A (0001)-oriented surface of La2SbI2 [P-3m1, #164] was studied in r2SCAN+rVV10, where its surface energy equals 0.10 J/m². A (12-1)-oriented surface of GdY3Fe4O12 [Pm, #6] was studied in r2SCAN, where its surface energy equals 1.30 J/m².